Calculated properties

At the HSE06 hybrid DFT level, a vacancy on the O sublattice neighboring Li substituting for Zn (V_O–Li_Zn) in monoclinic indium gallium zinc oxide in #10 (Ga and Zn ordered in rows, charge 0, spin 1/2, on the O site with 3 In and 1 Zn at a mean 2.12 Å, about Cs symmetry, nucleus: In with 5 O at 2.13 to 2.21 Å, 3.38 Å from the atom with the most spin, mean of 2 alike) (remark: this charge is never the stable one; the isotropic part lacks core polarization) shows a ¹¹⁵In isotropic hyperfine constant of 975 MHz and an axial hyperfine parameter b for indium-115 (with A∥ = a + 2b) of 28.3 MHz.